Relaxed structures from a DFT study of a free-standing (100) film of 2 cation layers cut from polar orthorhombic (Pca21) ZrO2; polar axis c, bare

They can include metastable forms, forms that only their symmetry keeps from distorting, and reference structures, such as a clean host or a free molecule. Many lattices were held, and may come from another functional. Learned potentials proposed many of the starting structures, and made any amorphous part.

A film (8 O and 4 Zr atoms), relaxed in r2SCAN+rVV10:
12
Lattice="5.0622 0 0 0 5.0847 0 0 0 18.9" pbc="T T F"
O 2.677 0.001 6.981
O 0.216 0.688 7.266
Zr 1.127 4.284 7.973
Zr 3.672 1.095 8.316
O 4.554 3.014 8.506
O 2.366 4.89 9.438
O 4.952 0.154 9.857
O 2.509 2.255 9.913
Zr 3.804 3.669 10.641
Zr 1.42 0.978 10.981
O 0.112 2.498 11.495
O 2.708 4.848 11.919
